{"formula": "Ba3Pb2(BO3)3Cl", "sg": "C2221", "xc": "r2SCAN meta-GGA", "magnetization M [μB per atom]": 0.00}
{"formula": "SrTiC", "sg": "P4/nmm", "xc": "r2SCAN meta-GGA", "density [g/cm^3]": 3.12, "formation energy ΔE_cp relative to the most competing phases [meV/atom]": 276, "cohesive energy (E_coh) [eV/atom]": 5.07, "N(E_F) [per eV per atom]": 0.46}
{"formula": "GaGeCO6", "sg": "P-1", "xc": "r2SCAN+rVV10", "density [g/cm^3]": 3.33, "formation energy ΔE_cp relative to the most competing phases [meV/atom]": 104, "cohesive energy (E_coh) [eV/atom]": 5.14}
{"formula": "Mg3VO4", "sg": "P2/m", "xc": "HSE06 hybrid DFT", "ΔE_f [eV/atom]": -2.72}
{"formula": "Co2Be", "sg": "Pnma", "xc": "PBEsol+DMFT at 600 K with a fixed double counting, paramagnetic", "E_g (DMFT, paramagnetic) [eV]": 0.0, "DMFT quasiparticle mass enhancement m*/m_b": 1.93, "Sommerfeld constant per formula unit calculated within DMFT [mJ/(mol K²)]": 36.1, "maximum root-mean-square z component of the instantaneous local moment in DMFT [μ_B]": 1.50, "maximum single-axis long-lived local moment of the paramagnetic phase from DMFT [μ_B]": 0.63}
{"formula": "V4MnNiIrSn", "sg": "P4/nmm", "xc": "r2SCAN meta-GGA", "largest atomic magnetic moment [μ_B]": 3.53, "spontaneous magnetization [T]": 0.15, "unsigned degree of spin polarisation at E_F [%]": 40}
{"formula": "Mg3Te2Se", "sg": "Cc", "xc": "r2SCAN+rVV10", "ΔE_f [eV/atom]": -1.16}
{"formula": "Pd7Te", "sg": "Fm-3m", "case": "(110) surface", "xc": "r2SCAN meta-GGA", "E_surf [J m-2]": 1.35}
{"formula": "BeTiN2", "sg": "P3m1", "xc": "HSE06 hybrid DFT", "theoretical band gap [eV]": 2.24}
{"formula": "V2WO7", "sg": "P21/c", "xc": "r2SCAN+U+rVV10", "ΔE_f [eV/atom]": -2.34}
{"formula": "MnPdF4", "sg": "R-3", "xc": "r2SCAN+U+rVV10", "ΔE_f [eV/atom]": -2.17}
{"formula": "In2HfO5", "sg": "Pnma", "xc": "r2SCAN meta-GGA", "magnetization M [μB per atom]": 0.00}